Calculated properties

the TS of the ligand exchange ReCl₅(g) + SiH₂Cl₂(g) → ReHCl₄(g) + SiHCl₃(g) (triplet path) was studied in ωB97X-D3(BJ), where its total spin population on the atoms of the first reactant equals 2.00.